{"formula": "CoTaSi", "sg": "Pnma", "xc": "DFT-PBEsol", "near-Fermi-level density of states (DOS, window half-width ≈ 0.4 eV) [states/eV per atom]": 0.461, "modulus of rigidity (Hill average) [GPa]": 143.1, "E_Hill [GPa]": 360.8, "ν_VRH": 0.261, "polycrystalline longitudinal elastic wave velocity vl [km/s]": 6.213, "polycrystalline transverse sound velocity [km/s]": 3.534}